ScAlCO (space group P6_3mc), temperature: 100
functional: r2SCAN
phonon thermal conductivity κph in the direction where it is highest, from the Boltzmann equation with r2SCAN at 100 K: 181.60 W/(m·K)
direction-averaged phonon thermal conductivity of the isotopically pure crystal at 100 K from the Boltzmann transport equation with r2SCAN: 177.84 W/(m·K)
four-phonon scattering fraction for heat-carrying modes at 100 K from the Boltzmann transport equation with r2SCAN: 0.6 %
MFP below which phonons contribute 50% of κ_lat at 100 K (r²SCAN, BTE): 908.7 nm
κph,a (100 K, r2SCAN BTE): 181.60 W/(m·K)
BTE-calculated b-direction phonon thermal conductivity κph at 100 K in r2SCAN: 181.60 W/(m·K)